Cu(dmap)2 adsorbed on Al-terminated θ-CuAl2(001) precovered with 3.8 CH3 per nm², 1.83 nm² cell, dmap: 1-dimethylamino-2-propoxide
functional: optB88-vdW//rev-vdW-DF2
remark: the same calculation in rev-vdW-DF2 missed its lab check on clean surfaces; the surface itself rearranges; the layer rearranges into a higher form than its reference, and a lower one may exist; the search may have missed a lower arrangement of the layer
adsorption energy (negative if bound): -4.85 eV

AlEt3 adsorbed on bare monoclinic ZrO2(-111), adsorbed as the whole molecule, 0.75 per square nanometre
functional: HSE06-D3//r²SCAN+rVV10
remark: not checked against measurements; counts from the monomer, though the vapour can be largely dimers
adsorption energy (negative if bound): -2.82 eV

CH4 adsorbed on α-cristobalite SiO2(101) with 4.9 Si-CH3 per nm², coverage 0.61 per nm², intact
functional: r²SCAN+rVV10
remark: not checked against measurements
adsorption energy (negative if bound): -0.13 eV

GaCl3 adsorption on Si(100)-2×1 with a single H on each atom of every dimer, adsorbed as the whole molecule, 0.85 per square nanometre
functional: r²SCAN+rVV10
remark: not checked against measurements; counts from the monomer, though the vapour can be largely dimers; at best metastable, as a reacted form is lower in r2SCAN+rVV10
adsorption energy (negative if bound): -0.67 eV

H2S adsorbate on a bare germanium (100) substrate, p(2×2) buckled-dimer surface, adsorbed as the whole molecule, 0.78 per square nanometre
functional: ωB97M-V//r²SCAN+rVV10
remark: the same calculation in r2SCAN+rVV10 missed its lab check
adsorption energy (negative if bound): -0.77 eV

GaMe3 adsorbed on fluorinated rutile SnO2(110), with 4.7 terminal F and 4.7 bridging F per nm², adsorbed as the whole molecule, 0.78 per square nanometre
functional: rev-vdW-DF2//r²SCAN+rVV10
remark: not checked against measurements; partly dissociated, with a bond stretched by over 18%; the gap nearly closes, so it's sensitive to the cell and method; depends on the slab's thickness; at best metastable, as a reacted form is lower in r2SCAN+rVV10
adsorption energy (negative if bound): -1.21 eV

SiMeCl3 adsorbed on Si0.5Ge0.5(100)-(2×1), with one H on each dimer atom, adsorbed as the whole molecule, 0.82 per square nanometre
functional: HSE06-D3//r²SCAN+rVV10
remark: not checked against measurements; one random arrangement of the alloy
adsorption energy (negative if bound): -0.49 eV

adsorbed OCH3 on hydroxylated alpha-Al2O3(0001), 15.3 bridging OH/nm², adsorbed as the whole molecule, 0.73 per square nanometre
functional: RPBE-D3//r²SCAN+rVV10
remark: not checked against measurements
adsorption energy (negative if bound): -0.56 eV